Formula, Space group, Case, Method, Remark, Result
Hf3NbN4, R-3m, "(11-20) surface, 7.9 Å film", PET-OMat-S (machine-learned potential), -, specific surface energy 2.14 J/m^2
ScAgZrSe4, Imma, "N substituting for Se (next to 1 Ag, 2 Sc and 1 Zr), 1 in 32", LDA, doubtful: it includes the strain energy of another functional's geometry, energy of substitution 0.56 eV